{"compound": "tetragonal Al2CuNi (110) surface", "space_group": "P4/mmm, #123", "system": "8.3 Å slab", "method": "WC", "electronic density of states near the Fermi level (within about 0.2 eV) [states/eV per atom]": 0.375}
{"compound": "hexagonal LaLu (11-20) surface", "space_group": "P-6m2, #187", "system": "10.6 Å slab", "method": "DFT (PBEsol)", "electronic density of states near the Fermi level (within about 0.2 eV) [states/eV per atom]": 1.706}
{"compound": "monoclinic WSTe", "space_group": "Pm, #6", "system": "atomically thin sheet, 2 ML", "method": "PBE+D3(BJ)", "electronic density of states near the Fermi level (within about 0.2 eV) [states/eV per atom]": 0.274}
{"compound": "PtNi3", "system": "(111) film, about 8 Å thick, with Ge for the outermost Pt", "method": "DFT (PBE)", "electronic density of states near the Fermi level (within about 0.2 eV) [states/eV per atom]": 1.515, "spin polarization around the Fermi energy [%]": -56.97, "largest local spin magnetic moment μ_spin [μB]": 0.547}
{"compound": "rock salt HfC (001) surface", "system": "7.0 Å slab", "method": "DFT (PBE)", "electronic density of states near the Fermi level (within about 0.2 eV) [states/eV per atom]": 0.170}
{"compound": "CrSi2-type TaGe2 (0001) surface", "system": "9.0 Å slab", "method": "BLYP", "electronic density of states near the Fermi level (within about 0.2 eV) [states/eV per atom]": 0.840}
{"compound": "4H-Ag (0001) surface", "system": "12.1 Å slab", "method": "DFT-LDA", "electronic density of states near the Fermi level (within about 0.2 eV) [states/eV per atom]": 0.289}
{"compound": "tetragonal SnAuCu (001) surface", "space_group": "I4/mmm, #139", "system": "6.4 Å slab", "method": "DFT-LDA", "remark": "doubtful", "electronic density of states near the Fermi level (within about 0.2 eV) [states/eV per atom]": 0.354}
{"compound": "orthorhombic Cu4Pt (001) surface", "space_group": "Immm, #71", "system": "6.5 Å slab", "method": "DFT (PBEsol)", "electronic density of states near the Fermi level (within about 0.2 eV) [states/eV per atom]": 0.455}
{"compound": "trigonal ZrTe2", "space_group": "P-3m1, #164", "method": "WC", "electronic density of states near the Fermi level (within about 0.2 eV) [states/eV per atom]": 0.341, "avg. Fermi velocity vF [10⁵ m/s]": 5.395}
{"compound": "TiWC2", "space_group": "R-3m", "system": "(11-20) surface, 6.0 Å film", "method": "revPBE", "electronic density of states near the Fermi level (within about 0.2 eV) [states/eV per atom]": 0.431}
{"compound": "tetragonal PbZnCu2S4 (100) surface", "space_group": "I-4, #82", "system": "8.3 Å slab", "method": "revPBE+D3(BJ)", "electronic density of states near the Fermi level (within about 0.2 eV) [states/eV per atom]": 0.480}
{"compound": "CoAl", "system": "(110) film, about 8 Å thick, with Ti for the outermost Al", "method": "DFT (PBE)", "electronic density of states near the Fermi level (within about 0.2 eV) [states/eV per atom]": 0.933}
{"compound": "cubic PbGe (110) surface", "space_group": "F-43m, #216", "system": "13.6 Å slab", "method": "WC", "remark": "doubtful", "electronic density of states near the Fermi level (within about 0.2 eV) [states/eV per atom]": 0.241}
{"compound": "orthorhombic PtCoFe (100) surface", "space_group": "Imm2, #44", "system": "3.9 Å slab", "method": "RPBE", "electronic density of states near the Fermi level (within about 0.2 eV) [states/eV per atom]": 1.167, "spin polarization around the Fermi energy [%]": -67.77, "largest local spin magnetic moment μ_spin [μB]": 2.947}
{"compound": "LiPd2Cu", "space_group": "Fm-3m", "system": "(110) surface, 6.4 Å film", "method": "DFT (PBEsol)", "remark": "doubtful", "electronic density of states near the Fermi level (within about 0.2 eV) [states/eV per atom]": 0.556}